compound	symmetry	system	functional	remark	result
VZnHgGa	I4/mmm	-	HISS	-	near-Fermi-level density of states (DOS, window half-width ≈ 0.4 eV) 0.238 states/eV per atom
ReSnTeS₂Se	Cm, #8	-	r²SCAN	-	near-Fermi-level density of states (DOS, window half-width ≈ 0.4 eV) 0.370 states/eV per atom
Au₅Ni₄	C2/m, #12	ISPIN = 1	LDA	doubtful	near-Fermi-level density of states (DOS, window half-width ≈ 0.4 eV) 1.635 states/eV per atom
MnFe₁₄Co	Cmmm, #65	uniaxial strain ∥ [100]: -1%	GGA-PBEsol	-	near-Fermi-level density of states (DOS, window half-width ≈ 0.4 eV) 0.990 states/eV per atom; electron spin polarization in an energy window around E_F 31.08 %; largest atomic spin magnetic moment 2.286 μ_B; E_strain 0.766 meV atom⁻¹; uniaxial stress (tension positive) -2.127 GPa
Heusler CrNi₂Al	-	-	r²SCAN	-	near-Fermi-level density of states (DOS, window half-width ≈ 0.4 eV) 0.690 states/eV per atom; electron spin polarization in an energy window around E_F 3.88 %; largest atomic spin magnetic moment 3.145 μ_B
La₂Pt₈NiPd	P6̄m2, #187	-	r²SCAN	-	near-Fermi-level density of states (DOS, window half-width ≈ 0.4 eV) 0.696 states/eV per atom
CdSn₂S₃	I4/mmm, #139	I4/mmm-type ordering	r2SCAN+rVV10	-	near-Fermi-level density of states (DOS, window half-width ≈ 0.4 eV) 0.063 states/eV per atom
AgSn₂Se₃	C2/m, #12	Immm-type ordering	r²SCAN	-	near-Fermi-level density of states (DOS, window half-width ≈ 0.4 eV) 0.301 states/eV per atom
ordered Ti₀.₅Hf₀.₅SnS₄	P2/m, #10	-	rev-vdW-DF2	-	near-Fermi-level density of states (DOS, window half-width ≈ 0.4 eV) 0.208 states/eV per atom
ordered NbReS₂.₅Te₁.₅	P3m1, #156	(0001)-plane biaxial strain: +2%, cell clamped out of plane	HSE06+D3(BJ)	-	near-Fermi-level density of states (DOS, window half-width ≈ 0.4 eV) 0.400 states/eV per atom
PtPd₃Fe₄	I4/mmm, #139	magnetic ordering: ferromagnetic	rMS-RPBEl	-	near-Fermi-level density of states (DOS, window half-width ≈ 0.4 eV) 0.634 states/eV per atom; electron spin polarization in an energy window around E_F -49.40 %; largest atomic spin magnetic moment 3.054 μ_B
Mn2Hf2CSi2	I4/mmm	no spin	r2SCAN+SOC	-	near-Fermi-level density of states (DOS, window half-width ≈ 0.4 eV) 0.820 states/eV per atom
NbMo₃Se₇Te	P3m1, #156	-	rev-vdW-DF2	-	near-Fermi-level density of states (DOS, window half-width ≈ 0.4 eV) 0.294 states/eV per atom
Ba₃TiAl₂O₉	P3̄m1, #164	-	GGA-PBEsol	-	near-Fermi-level density of states (DOS, window half-width ≈ 0.4 eV) 0.704 states/eV per atom
Ti2TaMoC3	P-1	-	GGA-PBEsol	-	near-Fermi-level density of states (DOS, window half-width ≈ 0.4 eV) 0.427 states/eV per atom
Mn₂Pd₈Ga	C2/m, #12	-	r²SCAN	not the ground state	near-Fermi-level density of states (DOS, window half-width ≈ 0.4 eV) 0.518 states/eV per atom; electron spin polarization in an energy window around E_F -3.00 %; largest atomic spin magnetic moment 4.007 μ_B
Mn5Pt	Cmmm	+1.12% shear strain between [001] and [100]	LDA (VWN)	-	near-Fermi-level density of states (DOS, window half-width ≈ 0.4 eV) 1.111 states/eV per atom; largest atomic spin magnetic moment 2.206 μ_B
V₂PdAuS₄	P312, #149	uniaxial strain ∥ [0001]: +1%	GGA-PBEsol	-	near-Fermi-level density of states (DOS, window half-width ≈ 0.4 eV) 0.438 states/eV per atom; E_strain 1.763 meV atom⁻¹; uniaxial stress (tension positive) 3.729 GPa
Zr₈Ru₃Pd	P4/mmm, #123	-	GGA-PBEsol	-	near-Fermi-level density of states (DOS, window half-width ≈ 0.4 eV) 0.863 states/eV per atom; Voigt–Reuss–Hill shear modulus 62.84 GPa; VRH-averaged elastic modulus E 164.8 GPa; C11 256.2 GPa; C12 99.78 GPa; C13 104.8 GPa
TaNb2Ni2Al7	Cm	at 8 GPa	HSE	-	near-Fermi-level density of states (DOS, window half-width ≈ 0.4 eV) 0.359 states/eV per atom
HfPtVS6	P-31m	-	r2SCAN+D3(BJ)	-	near-Fermi-level density of states (DOS, window half-width ≈ 0.4 eV) 0.291 states/eV per atom; electron spin polarization in an energy window around E_F 81.44 %; largest atomic spin magnetic moment 1.200 μ_B; configurational energy (P312 ordering taken as zero) -17.35 meV atom⁻¹
ordered Hf₀.₂₅Zr₀.₂₅Ti₀.₅Si₂	Pm, #6	under biaxial strain of +1.6% in the (100) plane	GGA-PBEsol	-	near-Fermi-level density of states (DOS, window half-width ≈ 0.4 eV) 0.289 states/eV per atom; E_strain 5.990 meV atom⁻¹; ⟨σ_∥⟩ (tension positive) 4.076 GPa
V₇Cr₆	R3̄m, #166	-	OFR2	-	near-Fermi-level density of states (DOS, window half-width ≈ 0.4 eV) 0.980 states/eV per atom
AgWP2S6	P2/c	-	rSCAN	-	near-Fermi-level density of states (DOS, window half-width ≈ 0.4 eV) 0.145 states/eV per atom